Computed values

Crystal & Case & Theory & Remark & Result \\
\hline
glassy AlO (atomic ratio Al:O = 40:60) & point defect $\mathrm{C_{i}}$, arithmetic mean over sites & hybrid DFT (HSE06) & this method missed its lab check; a learned potential made the glass & vertical level above valence band (charge -3 to -2) 2.08 eV; vertical level below conduction band (charge -3 to -2) 3.39 eV \\
glassy Si$_{3}$N$_{4}$ & point defect $\mathrm{F_{N}}$, arithmetic mean over sites & hybrid DFT (HSE06) & this method missed its lab check in oxides; a learned potential made the glass; only 2 of 6 sites gave a value & vertical level above valence band (charge +1 to 0) 2.32 eV; vertical level below conduction band (charge +1 to 0) 1.86 eV \\
glassy InGaZnO (atomic ratio In:Ga:Zn:O = 14.3:14.3:14.3:57.1) & point defect $\mathrm{Ir_{In}}$, arithmetic mean over sites & hybrid DFT (HSE06) & this method missed its lab check; a learned potential made the glass & vertical level above valence band (charge -1 to 0) 1.96 eV; vertical level below conduction band (charge -1 to 0) 0.70 eV; vertical level above valence band (charge -2 to -1) 2.42 eV; vertical level below conduction band (charge -2 to -1) 0.25 eV \\
glassy HfSiO (atomic ratio Hf:Si:O = 16.7:16.7:66.7) & point defect $\mathrm{Al_{Si}}$, arithmetic mean over sites & hybrid DFT (HSE06) & this method missed its lab check; a learned potential made the glass; only 2 of 6 sites gave a value & vertical level above valence band (charge -1 to 0) 0.04 eV; vertical level below conduction band (charge -1 to 0) 5.92 eV \\